Calculated properties

| formula | space group | system | functional | remark | electron band mass [m_e] |
|---|---|---|---|---|---|
| MgZnSe2 | Pmc21 | - | r²SCAN | - | 0.18 |
| monoclinic ordered Sn0.25Ge0.75Se | Pm | - | rev-vdW-DF2 | - | 0.23 |
| Na2YAuCl6 | Fm-3m | at 6 GPa | WC | - | 0.42 |
| PbCdSSe | R3m | at 2 GPa | r²SCAN+D3(BJ) | - | 0.22 |
| rhombohedral ordered In1.5Al0.5O3 | R3 | +1.6% biaxial strain in the (0001) plane, other dimensions held | LDA | - | 0.17 |
| La2Zr2O7 pyrochlore | - | - | GGA-PBE | - | 0.95 |
| HfZr3S8 | P-4m2 | - | r²SCAN | - | 0.23 |
| Li2TaNbO6 | C2 | -1% biaxial strain in the (100) plane | r²SCAN | - | 1.60 |
| Li2Nb4O11 | C2/m | at 6 GPa | rev-vdW-DF2 | doubtful | 1.16 |
| cubic K2NaAsCl6 | Fm-3m | at 2 GPa | GGA-PBEsol | - | 0.50 |
| cubic ordered Mg0.75Zn0.25Se | P-43m | on the lattice of ZnCd3Se4 | GGA-PBE | - | 0.16 |
| trigonal CaCd2P2 | P-3m1 | - | GGA-PBE | - | 0.10 |